Crystal & Symmetry & System & Theory & Remark & Ordinary Hall effect (OHE) coefficient in a weak a-axis magnetic field at 295 K (negative for electrons) [×10⁻¹⁰ m³/C] & Ordinary part of the weak-field Hall coefficient at 295 K for H//c (R$_{H}$ < 0 if electron-like) [×10⁻¹⁰ m³/C] & Orientation-averaged normal Hall coefficient at 295 K (low field, negative for n-type conduction) [×10⁻¹⁰ m³/C] \\
\hline
La$_{2}$PBr$_{2}$ & P$\bar{3}$m1 & r2SCAN-relaxed structure & r2SCAN + Boltzmann transport with a constant mean free path & this method missed its lab check; without dispersion, so weakly bound layers or chains may lie too far apart; so anisotropic that a polycrystal's value can lie far from the mean; numerically unsure, as it hardly conducts in one direction & -4.60 & -9.09 & -6.09 \\
PbNiLu & P$\bar{6}$2m & r2SCAN-relaxed structure & r2SCAN + Boltzmann transport with a constant relaxation time & this method missed its lab check on Hall coefficients for a constant mean free path; so anisotropic that a polycrystal's value can lie far from the mean & 2.43 & 45.0 & 16.6 \\